At the r²SCAN level, Y2Ni3P4 (space group P-4m2) shows a B0 of 142 GPa. At the r²SCAN level, Mg6AgIn3 (space group P21/m) shows a Bader partial charge averaged over Mg sites of 1.33 e, a Bader partial charge averaged over Ag sites of -3.09 e and a Bader partial charge averaged over In sites of -1.63 e.